Computed values

Formula  Space group  Theory  E_f [eV per atom]
AlCLi  R-3m, #166  r2SCAN+rVV10  -0.23